First-principles data

## chalcopyrite CuGaTe2, -1.5% uniaxial strain parallel to [110]
DFT-PBEsol results
energy difference ΔE with respect to the unstrained lattice: 1.420 meV atom⁻¹
σ_uniaxial (tensile > 0): -1.139 GPa